Computed values

Formula	Symmetry	Functional	Volume per atom [Å3/atom]
Ca2MoO5	C2	HSE06	15.1
intermetallic Mg₅In	R32	PET-OMat-S (machine-learned potential)	22.8
Mg2Pd3Zn4	C2/m	MACE-MPA-0 (machine-learned potential)	15.4
potassium lithium lutetium antimonide KLi₂LuSb₂	C2/m	PET-OMat-S (machine-learned potential)	27.0
Fe₃Ti₃AsP₂	P6̄2m	r2SCAN	12.5
intermetallic CaGa₂Sn	P4/mmm	r2SCAN	22.2
titanium niobium germanide TiNb₂Ge	Cmcm	r2SCAN+D3(BJ)-ATM	16.5
GeSiCSn	Pmm2	r2SCAN+D3(BJ)	18.2
intermetallic CoNiCu₄	R3̄m	PBEsol	13.2
MgZr2Rh	P4mm	PET-OMAD-S (machine-learned potential)	19.1
Sr₂SbBr	I4₁/amd	PET-OMAD-S (machine-learned potential)	34.7
cesium barium cadmium telluride Cs₂BaCd₂Te₄	C2/m	PBEsol	40.1